First-principles data

Task: estimate the rev-vdW-DF2 result for an adlayer of Cp on Co/Si-terminated CoSi2(110) (1.62 nm² cell) (remark: not checked against measurements).
Answer: mean energy of formation per adsorbate from CH4(g) and H2(g) at 0.6 per nm² 5.06 eV, mean energy of formation per adsorbate from CH4(g) and H2(g) at 1.2 per nm² 4.88 eV, mean energy of formation per adsorbate from CH4(g) and H2(g) at 1.9 per nm² 4.90 eV, mean energy of formation per adsorbate from CH4(g) and H2(g) at 2.5 per nm² 5.03 eV, mean energy of formation per adsorbate from CH4(g) and H2(g) at 3.7 per nm² 5.46 eV and mean energy of formation per adsorbate from CH4(g) and H2(g) at 4.9 per nm² 5.78 eV

Task: estimate the rev-vdW-DF2 result for an adlayer of Al(CH3) on Ru(10-11) (0.93 nm² cell) (remark: not checked against measurements).
Answer: ΔEf per adsorbate at 9.7 nm^-2 vs. Al(s), CH4(g), H2(g), mean -1.18 eV and ΔEf per adsorbate at 10.8 nm^-2 vs. Al(s), CH4(g), H2(g), mean -0.97 eV

Q: What does optB88-vdW//rev-vdW-DF2 give for CHC adsorbed on Mo(321) (1.11 nm² cell) (remark: a forced packing, past saturation)?
A: The mean energy of formation per adsorbate from CH4(g) and H2(g) at 11.7 per nm² is 2.60 eV.

Task: estimate the rev-vdW-DF2 result for an overlayer of C atoms on C49-TiSi2(021) (Si termination, a < c < b) (1.36 nm² cell) (remark: not checked against measurements; the surface itself rearranges).
Answer: mean energy of formation per adsorbate from CH4(g) and H2(g) at 9.6 per nm² 1.92 eV and mean energy of formation per adsorbate from CH4(g) and H2(g) at 11.1 per nm² 1.99 eV

Task: estimate the optB88-vdW//rev-vdW-DF2 result for an adlayer of atomic F on Rh(211) (1.07 nm² cell).
Answer: integral formation energy per adsorbate at 0.9 nm⁻², referred to gaseous F2 -3.16 eV, integral formation energy per adsorbate at 3.7 nm⁻², referred to gaseous F2 -3.03 eV, integral formation energy per adsorbate at 5.6 nm⁻², referred to gaseous F2 -2.87 eV, integral formation energy per adsorbate at 7.5 nm⁻², referred to gaseous F2 -2.78 eV, integral formation energy per adsorbate at 9.4 nm⁻², referred to gaseous F2 -2.68 eV and integral formation energy per adsorbate at 13.1 nm⁻², referred to gaseous F2 -2.49 eV

Q: What does optB88-vdW//rev-vdW-DF2 give for an adlayer of Al(CH3) on Ir(211) (1.09 nm² cell) (remark: not checked against measurements)?
A: The ΔEf per adsorbate at 9.1 nm^-2 vs. Al(s), CH4(g), H2(g), mean is -1.73 eV and the ΔEf per adsorbate at 11.0 nm^-2 vs. Al(s), CH4(g), H2(g), mean is -1.38 eV.

Q: What does optB88-vdW//rev-vdW-DF2 give for an adlayer of dmap on Ni/Si-terminated NiSi(111) (1.54 nm² cell, dmap: 1-dimethylamino-2-propoxide) (remark: not checked against measurements; a forced packing, past saturation)?
A: The ΔEf per adsorbate at θ = 4.5 nm⁻² (ref. CH4(g), H2O(g), NH3(g), H2(g)) is 3.39 eV.

Task: estimate the RPBE//rev-vdW-DF2 result for an adlayer of NH on Si-terminated PtSi(011) (axes b < a < c) (1.58 nm² cell) (remark: not checked against measurements; the surface itself rearranges; lies above a mixture of thinner and denser layers in rev-vdW-DF2).
Answer: mean energy of formation per adsorbate from NH3(g) and H2(g) at 5.1 per nm² 0.66 eV and mean energy of formation per adsorbate from NH3(g) and H2(g) at 10.8 per nm² 0.92 eV

Task: estimate the optB88-vdW//rev-vdW-DF2 result for an adlayer of SiCl on Mo/Si-terminated tetragonal MoSi2(110) (1.25 nm² cell) (remark: not checked against measurements).
Answer: average formation energy per adsorbate at a coverage of 0.8 nm⁻², relative to gas-phase SiH4, HCl and H2 -1.51 eV, average formation energy per adsorbate at a coverage of 3.2 nm⁻², relative to gas-phase SiH4, HCl and H2 -1.50 eV, average formation energy per adsorbate at a coverage of 5.6 nm⁻², relative to gas-phase SiH4, HCl and H2 -1.52 eV, average formation energy per adsorbate at a coverage of 7.2 nm⁻², relative to gas-phase SiH4, HCl and H2 -1.48 eV and average formation energy per adsorbate at a coverage of 8.0 nm⁻², relative to gas-phase SiH4, HCl and H2 -1.44 eV

Q: What does optB88-vdW//rev-vdW-DF2 give for BH adsorbed on Ni(111) (0.85 nm² cell) (remark: not checked against measurements; the surface itself rearranges; at best metastable in rev-vdW-DF2)?
A: The mean energy of formation per adsorbate from BH3(g) and H2(g) at 23.6 per nm² is -0.97 eV.

Task: estimate the r2SCAN+rVV10//rev-vdW-DF2 result for B-covered Co(0001) surface (atomic B adlayer) (0.85 nm² cell) (remark: not checked against measurements; at best metastable in rev-vdW-DF2; lies above a mixture of thinner and denser layers in rev-vdW-DF2; its magnetic state may differ from rev-vdW-DF2's; may be far too high, as forms that rebuild the surface were set aside).
Answer: mean energy of formation per adsorbate from BH3(g) and H2(g) at 14.1 per nm² -1.04 eV